First-principles data

When ZrTaMo2 (space group Fm-3m) is calculated with revTPSS, the density of states within about 0.2 eV of the Fermi level is 1.157 states/eV per atom and the mean Fermi velocity is 5.271 10⁵ m/s.

We ran HSE06 on In5Zn (space group Cmmm) and found that its density of states within about 0.2 eV of the Fermi level is 0.407 states/eV per atom.

We ran r2SCAN+SOC on NbRh2Hg (space group I4/mmm) and found that its density of states within about 0.2 eV of the Fermi level is 0.410 states/eV per atom and its mean Fermi velocity is 5.683 10⁵ m/s.

When Sr2ZnGa3 (space group Pmm2) is calculated with mBEEF, the density of states within about 0.2 eV of the Fermi level is 0.574 states/eV per atom.

We ran vdW-DF2 on B2 YIn and found that its density of states within about 0.2 eV of the Fermi level is 0.652 states/eV per atom and its mean Fermi velocity is 4.319 10⁵ m/s.

We ran HSE06 on Sr2Ru4Si3Ge (space group Amm2) (at p = 2.5 GPa) and found that its density of states within about 0.2 eV of the Fermi level is 0.154 states/eV per atom.

When TaMoN (space group P4/nmm) is calculated with rev-vdW-DF2, the density of states within about 0.2 eV of the Fermi level is 0.262 states/eV per atom.

We ran r2SCAN on MgHf2Ir3 (space group P4/mmm) (constrained to the MgNb2Ir3 lattice) and found that its density of states within about 0.2 eV of the Fermi level is 0.436 states/eV per atom, its Drude plasma energy (mean over directions) is 6.336 eV, its Drude plasma energy (in the basal plane) is 5.954 eV, its Drude plasma energy (along c) is 7.038 eV, its resistivity times mean free path, ρλ (mean over directions) is 9.822 10⁻¹⁶ Ω m² and its resistivity times mean free path, ρλ (in the basal plane) is 10.65 10⁻¹⁶ Ω m².

We ran HSE06 on SiRu2O6 (space group P-31m) and found that its density of states within about 0.2 eV of the Fermi level is 0.132 states/eV per atom, its spin polarisation near the Fermi level is -88.49 % and its largest spin moment on one atom is 1.306 μB.

When BaPdZnIn (space group R3m) is calculated with r2SCAN-L, the density of states within about 0.2 eV of the Fermi level is 0.514 states/eV per atom and the mean Fermi velocity is 4.865 10⁵ m/s.

When AuIn2 (space group Fm-3m) is calculated with HISS, the density of states within about 0.2 eV of the Fermi level is 0.288 states/eV per atom and the mean Fermi velocity is 14.29 10⁵ m/s.

We ran rMS-RPBEl on NbW5Ta2 (space group I4/mmm) and found that its density of states within about 0.2 eV of the Fermi level is 0.468 states/eV per atom.

When CaCu3Si (space group I4mm) is calculated with HSE06, the density of states within about 0.2 eV of the Fermi level is 0.294 states/eV per atom.

We ran TM on HfTaCu (space group I4mm) and found that its density of states within about 0.2 eV of the Fermi level is 1.042 states/eV per atom and its mean Fermi velocity is 3.218 10⁵ m/s.

When VGa3 (space group I4/mmm) is calculated with HSE06, the density of states within about 0.2 eV of the Fermi level is 0.114 states/eV per atom, the shear modulus (Hill average) is 92.68 GPa, the Young's modulus (Hill average) is 225.2 GPa, the elastic constant C11 is 251.3 GPa, the elastic constant C12 is 100.2 GPa and the elastic constant C13 is 54.94 GPa.

When PtCu (space group P4/nmm) (constrained to the PtAu lattice) is calculated with r2SCAN, the density of states within about 0.2 eV of the Fermi level is 0.818 states/eV per atom, the mean Fermi velocity is 4.265 10⁵ m/s, the Drude plasma energy (mean over directions) is 6.060 eV, the Drude plasma energy (in the basal plane) is 6.753 eV, the resistivity times mean free path, ρλ (mean over directions) is 9.082 10⁻¹⁶ Ω m² and the resistivity times mean free path, ρλ (in the basal plane) is 7.462 10⁻¹⁶ Ω m².

When Mg2PtAg (space group Fm-3m) is calculated with WC, the density of states within about 0.2 eV of the Fermi level is 0.309 states/eV per atom and the mean Fermi velocity is 10.62 10⁵ m/s.

We ran LDA on TiNbAu (space group P4/nmm) (+2.4% uniaxial strain along [100], other dimensions held) and found that its density of states within about 0.2 eV of the Fermi level is 0.944 states/eV per atom.

When Ti2GaN (space group P6_3/mmc) is calculated with MS-B86bl, the density of states within about 0.2 eV of the Fermi level is 0.394 states/eV per atom.

When Ag2SiSe3 (space group Imm2) is calculated with r2SCAN-L, the density of states within about 0.2 eV of the Fermi level is 0.048 states/eV per atom.

When V4NbC4 (space group I4/m) is calculated with revTPSS, the density of states within about 0.2 eV of the Fermi level is 0.672 states/eV per atom.

We ran SOGGA11 on Ta3CN2 (space group Cm) and found that its density of states within about 0.2 eV of the Fermi level is 0.466 states/eV per atom.

When Pd5SnAs (space group P4/mmm) is calculated with r2SCAN+D3(BJ)-ATM, the density of states within about 0.2 eV of the Fermi level is 0.479 states/eV per atom.

We ran PBEsol on TaCu2Al (space group P4/mmm) (remark: doubtful) and found that its density of states within about 0.2 eV of the Fermi level is 0.479 states/eV per atom and its mean Fermi velocity is 5.991 10⁵ m/s.